Calculated properties

When the gas-phase ligand exchange Ru(CH3)Cp(CO)2 + AlCl3 → RuCpCl(CO)2 + Al(CH3)Cl2 is calculated with ωB97X-D3(BJ), the interatomic distance R(Ru-Cl) of the newly created bond in the first product is 2.37 angstrom, the MBO(Ru–Cl) for the new bond in the first product is 0.89, the Hirshfeld atomic charge of ruthenium in product 1 is 0.33 e, the distance between the newly bonded Al and C atoms in the second product is 1.93 angstrom, the Mayer bond order of the second product's new aluminum–carbon bond is 1.13 and the Hirshfeld charge on Al in the second product is 0.56 e.